In experiments on MoN (phase not stated), the formation enthalpy is -17 kcal/mol.
Q: What does WC give for MoN (F-43m) (remark: doubtful: it includes the strain energy of another functional's geometry)?
A: The formation enthalpy is -0.19 eV per atom.

Q: What does r2SCAN+D3(BJ) give for triclinic C26H34N4 (P-1) (under 3 GPa pressure) (remark: doubtful: the cell isn't fully relaxed)?
A: The conduction-band effective mass is 1.53 m₀.